Calculated properties

Task: estimate the r2SCAN+rVV10 result for (C, O)-codoped wurtzite Al0.75Sc0.25N (4.17% and 4.17% of anion sites, respectively) (stress-free, one quasi-random Al36Sc12C2N44O2 cell).
Answer: average Born effective charge of O perpendicular to the c axis -2.35 e, average Born effective charge of O along the c axis -2.48 e, average Born effective charge of C perpendicular to the c axis -2.62 e and average Born effective charge of C along the c axis -3.60 e

Q: What does ωB97M-V//ωB97X-D3(BJ) give for gaseous NiOBr (name: bromooxonickel) (remark: the doublet is spin-contaminated, so the true gap may differ much)?
A: The electronic spin-state splitting E_doublet − E_quartet is 0.21 eV.

Task: estimate the scalar-relativistic r2SCAN result for the isolated neutral Sr–Zr diatomic system (lowest electronic state found, positive if the Zr end is positive).
Answer: net electric dipole at a pair distance of 0.3 Å -0.39 D, net electric dipole at a pair distance of 0.35 Å -0.97 D, net electric dipole at a pair distance of 0.4 Å -1.04 D, net electric dipole at a pair distance of 0.45 Å 0.64 D, net electric dipole at a pair distance of 0.5 Å -0.36 D and net electric dipole at a pair distance of 0.6 Å -0.84 D

Q: What does one-shot HSE06 on r2SCAN+rVV10 orbitals and geometries give for the 3-cation-layer free-standing (10-10) slab of hexagonal wurtzite AlN (P63mc) (bare) (remark: not checked against measurements; it may have no barrier to the lower form; only metastable)?
A: The specific surface energy (mean of both faces) is 2.3 J/m² and the excess energy over wurtzite bulk (P63mc) is 750.1 meV per cation.

Task: estimate the RPBE//rev-vdW-DF2 result for C2H2 on the silicon-terminated PtSi(011) surface, Miller index referred to axes b < a < c (remark: the same calculation in rev-vdW-DF2 missed its lab check on binding energies).
Answer: free energy of adsorption with harmonic vibrational contributions at 200 °C and 10 Pa -0.61 eV, free energy of adsorption with harmonic vibrational contributions at 300 °C and 10 Pa -0.36 eV and free energy of adsorption with harmonic vibrational contributions at 400 °C and 10 Pa -0.10 eV

Task: estimate the ωB97M-V//ωB97X-D3(BJ) result for non-resonant production of the Zn⁺/I⁻ ion pair by electron impact on gaseous ZnI (remark: not checked against measurements).
Answer: thermodynamic energy threshold E_thr at 0 K 7.49 eV

Task: estimate the r2SCAN on r2SCAN+rVV10 geometries result for a C atom (bonded to O and W; one of 4 alike) of intact adsorbed W(CO)6 on bare CoSi2(111), ending in a Si-Co-Si trilayer (coverage 0.91 per nm²) (remark: partly dissociated, with a bond stretched by over 18%; at best metastable, as a reacted form is lower).
Answer: ground-state Bader charge of C 0.82 e, final-state partial charge on C from Bader analysis, including the charge of the core hole 0.21 e, Bader electrons gained by the adsorbate upon core-hole creation (overestimates the charge transfer) 0.89 and initial-state C 1s CLS range over like atoms (max − min) 0.29 eV

Task: estimate the HSE06 hybrid DFT result for oxygen vacancy near the a-HfO2/a-InGaZnO4 interface (0.8 Å into the amorphous HfO2 from interface 1, at a site bonded to 1 Ga + 2 Hf + 1 Zn) (remark: one site in one model; one charge is only metastable; a nearby site is lower; a lower state of another sort isn't counted; includes a wider rearrangement of the stack; not converged with the cell's size; a lower structure may be missing; this method missed its lab check; includes rebonding).
Answer: ΔQ = (Σ mi ΔR_i²)^½ between charge states +2 and 0 29.7 amu^½ Å

Q: What does PBEsol on r2SCAN+rVV10 geometries give for an interstitial Li at the 180° domain wall on (010) in polar orthorhombic (Pca21) Hf0.5Zr0.5O2 (with the tetragonal pattern reversed and the polar layers in register, which is locally Pbca, cations ordered in planes that alternate along c, charge +1, defect at (0, 0, 0.5) of the non-polar parent's cell, one defect per 53 Å² of wall, wall moving with oxygen crossing the cation plane) (remark: not checked against measurements)?
A: The barrier to domain-wall motion in the defect-free reference, same wall area is 0.729 eV.

Task: estimate the r2SCAN meta-GGA result for La_Si in 4H-SiC in P63mc, #186 (on the 2a site with 4 C neighbours at a mean 1.88 Å) (remark: this charge state isn't settled).
Answer: shortest La–C separation, defect charge +1 2.27 angstrom and off-centre displacement of the La atom at charge +1 0.19 angstrom

Task: estimate the r2SCAN+rVV10 result for one HF molecule in amorphous SiOCN with 11% H (modelled as Si40O40N18C10H14) (at one cell's lowest site, centred 1.73 Å from the nearest atom of the undisturbed glass, closest contact H to N 1.68 Å, at rest) (remark: the glass is a bond-switching model; for the intact gas, which may also react with the glass).
Answer: highest harmonic frequency of the guest (host atoms fixed) 2980 cm^-1, 2nd highest harmonic frequency from the guest-only partial Hessian 960 cm^-1, guest harm. vib. freq. (3rd highest, glass fixed) 890 cm^-1, 4th highest harmonic normal-mode frequency of the gas species with the glass network fixed 210 cm^-1, 5th highest harmonic normal-mode frequency of the gas species with the glass network fixed 180 cm^-1 and 6th highest harmonic normal-mode frequency of the gas species with the glass network fixed 110 cm^-1

Task: estimate the r2SCAN + Boltzmann transport with a constant mean free path result for Y3Tl5 in Cmcm, #63 (r2SCAN structure, axes b < a < c) (remark: this method missed its lab check; the bands' parts of the mean Hall coefficient nearly cancel, so unequal scattering could change even its sign).
Answer: apparent carrier conc. n_Hall at 295 K (from magnitude of avg. RH) 2.43 ×10²² cm⁻³ and Hall mobility μH at 295 K per nanometer of mean free path 1.09 cm² V⁻¹ s⁻¹

Q: What does ωB97M-V//ωB97X-D3(BJ) give for the gas-phase dissociative ionization e⁻ + SiMe3(OiPr) → SiMe3 + OiPr⁺ (rearranged) + 2 e⁻ (remark: not checked against measurements)?
A: The thermodynamic energy threshold E_thr at 0 K is 10.73 eV.

Task: estimate the RPBE result for a Ge3≡Ge• dangling bond near the GeO2/Ge(001) interface (0.9 Å into the Ge from interface 1, total charge 0, reaction: Ge-H + H2O → Ge-OH + H2) (remark: one path at one site in one model; not checked against measurements).
Answer: energy of the initial state with respect to a lone neutral passivated site and a free H2O molecule 0.46 eV and E(TS) w.r.t. isolated passivated site (q = 0) + gas-phase H2O 2.21 eV

Q: What does HSE06 on r2SCAN+rVV10 geometries give for Sr:ZrO2 in the antipolar Pbca phase, 6.25 cation% Sr, with compensating V_O on 3.12% of O sites (stress-free, one quasi-random Zr30Sr2O62 cell) (remark: not checked against measurements)?
A: The highest occupied level relative to that of the polar Pca2_1 phase, aligned at the anions is -0.03 eV and the E_CBM − E_CBM(polar Pca21 phase), aligned at the anions is 0.20 eV.

Q: What does optB86b-vdW on r2SCAN geometries give for interstitial Ru diffusion in MoN in Pnma, #62 (axes b < c < a) (remark: not checked against measurements; the perfect host can distort, which makes this less sure)?
A: The diffusion barrier along [010] is 2.67 eV, the Em in the (001) plane is 2.84 eV, the 3D migration barrier is 2.95 eV and the E_sol of Ru at the highest saddle point (μ_Ru = E_bulk) is 9.58 eV.

Task: estimate the HSE06 hybrid DFT result for interstitial O in amorphous In-Ga oxide (In:Ga = 1:2) (at a site where it rests at charge 0 as a peroxide ion, with O bonded to Ga at 2.00 Å, In at 2.27 Å, and O bonded to Ga at 1.91 Å, Ga at 2.02 Å, Fermi level at the conduction band minimum, against ½O2) (remark: a learned potential made the glass; not checked against measurements, and a related check on crystals missed; a single hole may be bound too weakly; one site in one model).
Answer: energy required to form the defect in charge state -1 0.20 eV

Q: What does HSE06 hybrid DFT give for I_Se defect in a free-standing 1T-PtSe2 monolayer (remark: such sites, shapes and spins missed their lab check)?
A: The distance from I to the nearest Pt atom, charge state q = -1 is 2.70 angstrom and the Bader partial charge on the I atom, cell charge -1 is -0.19 e.

Task: estimate the ωB97M-V//ωB97X-D3(BJ) result for gaseous ZnCl(NEt2) (name: chloro(diethylamido)zinc) (remark: not checked against measurements).
Answer: vertical ionization potential 7.89 eV, adiabatic ionization energy 7.68 eV, adiabatic electron affinity Eea 0.41 eV and vertical detachment energy of the anion 1.74 eV

Q: What does TASK on r2SCAN geometries give for tellurium-doped silicon (Fd-3m) with a substitutional dopant concentration of 9.2×10²⁰ cm⁻³ (1.85 at.%) (periodic array of neutral dopants, at the undoped r2SCAN lattice, no spin-orbit coupling) (remark: the same calculation in HSE06 missed its lab check)?
A: The EF − E_VBM is 1.290 eV.

Task: estimate the HSE06 hybrid DFT result for B_Si in beta-Si3N4 (charge 0, spin 1/2, about Cs symmetry, nucleus: Si with 4 N at 1.73 to 1.76 Å, 3.25 Å from the atom with the most spin, mean of 2 alike) (remark: the isotropic part lacks core polarization).
Answer: ²⁹Si isotropic hyperfine coupling constant 4.41 MHz and b(²⁹Si) (A∥ = a + 2b) -0.52 MHz

Q: What does RPBE + dilute-defect thermodynamics give for interstitial La in Al2La in Fd-3m (having pushed one Al off its site) (remark: not checked against measurements)?
A: The effective E_f of the defect in stoichiometric material at low T is 4.06 eV.

Q: What does r2SCAN+rVV10 give for indium and tantalum co-doped tetragonal-phase Hf0.5Zr0.5O2 (P42/nmc), at 6.25% and 6.25% of cation sites, respectively (stress-free, one quasi-random Hf14Zr14In2Ta2O64 cell) (remark: not checked against measurements)?
A: The average high-frequency dielectric constant ε∞ is 4.94.

Task: estimate the PBEsol ΔSCF on r2SCAN geometries result for As_Si in diamond cubic Si in Fd-3m, #227 (charge +1, atom: Si with 3 Si at 2.36 Å and 1 As at 2.42 Å, 2.4 Å from the defect) (remark: such values missed their lab check; one k-point can split like atoms by about 0.3 eV; the frozen core may make Si's shifts 10 to 20% too large).
Answer: Si 2p BE shift vs. pristine crystal 0.73 eV

Q: What does TASK on r2SCAN geometries give for β-phase Ga2O3 (C2/m) doped on O sites to H/(H + O) = 1.67 at.% (9.5×10²⁰ H atoms/cm³) (periodic array of neutral dopants, site beside 3 Ga (1 of them tetrahedral), at the undoped r2SCAN lattice, site symmetry m, no spin-orbit coupling) (remark: not checked against measurements; another form is close in energy, and other methods may prefer it)?
A: The number of delocalised electrons contributed per dopant is 1.

Q: What does r2SCAN+rVV10 give for a free-standing (-111) slab of monoclinic (P21/c) Hf0.5Zr0.5O2 with 8 cation layers (Hf and Zr in alternate planes, in-plane lattice relaxed, with areas as cut, bare) (remark: the same calculation in HSE06 missed its lab check; the k-mesh can miss a band edge)?
A: The bulk-referenced IP of the surface with the higher vacuum energy is 7.24 eV and the ionisation potential from the bulk valence band maximum at the lower-vacuum-level face is 7.19 eV.

Task: estimate the PBEsol on rescaled r2SCAN geometries result for a free-standing 1.06 nm thick (110) film of IrAl in Pm-3m (5 atomic layers, 300 K, current along [1-10]) (remark: not checked against measurements).
Answer: G_ball/W 7.47 G₀/nm, G_ballistic/A 0.548 ×10¹⁵ S/m², Sharvin conductance per unit area relative to the bulk value 1.71 and electrical conductivity normalized to the bulk value for the same constant relaxation time 1.43

Task: estimate the r2SCAN meta-GGA result for in-plane Al-vacancy migration at the Σ3(111)[1-10] symmetric tilt GB in RuAl (CsCl type) (remark: not checked against measurements; not relaxed in its magnetic state).
Answer: E_segr vs the same defect in bulk RuAl (<0 = bound) -1.11 eV

Q: What does HSE06 hybrid DFT give for Cu on Zr's site in monoclinic ZrO2 in P21/c (charge +2, spin 3/2, about C1 symmetry, nucleus: Cu with 4 O at 1.80 to 1.84 Å, part of the defect, 1.84 Å from the atom with the most spin) (remark: transition-metal guests' couplings missed their lab check; a lower, rearranged state exists; the ground state is unsure)?
A: The ⁶³Cu isotropic hyperfine constant is -32.9 MHz and the ⁶³Cu anisotropic hyperfine constant b (A∥ = a + 2b) is 5.91 MHz.

Q: What does rev-vdW-DF2 give for CCC adsorbed on Ni-terminated δ-Ni2Si(100) (axes b < a < c)?
A: The shortest C–Si bond length between adsorbate and surface is 1.88 angstrom, the shortest C–Ni bond length between adsorbate and surface is 1.93 angstrom and the d_max(C-C) within the adsorbate is 1.37 angstrom.

Task: estimate the LAK on r2SCAN geometries result for an H atom (of a hydroxyl; nearest O at 0.967 and 2.49 Å; its O has Ga at 1.85 Å (which has 4 O), In at 2.21 Å (5 O)) at interstitial H (charge +1; as a hydroxyl; nearest metals Ga at 2.5 Å, In at 2.7 Å, Zn at 3.0 Å, In at 3.2 Å and Ga at 3.6 Å) in amorphous InGaZnO4 (cooled at 270 K/ps) (remark: such values missed their lab check, which had only other elements; a learned potential made the glass).
Answer: ²H quadrupole coupling C_Q (eQV_zz/h) 0.295 MHz and asymmetry parameter of the nuclear quadrupole interaction 0.07

Q: What does r2SCAN+rVV10 give for a 2-atom Ag cluster on α-cristobalite SiO2(101) with 4.9 F per nm² (lowest flat-lying form)?
A: The minimum Ag-Ag interatomic distance in the cluster is 2.53 angstrom, the shortest bond length to surface F is 2.70 angstrom, the net Bader charge of the cluster is 0.09 e, the cluster-projected net spin moment, Hirshfeld scheme is 0.0 μ_B and the metal–support adhesion energy of the whole cluster, with the free cluster held in its adsorbed shape (positive if bound) is 0.48 eV.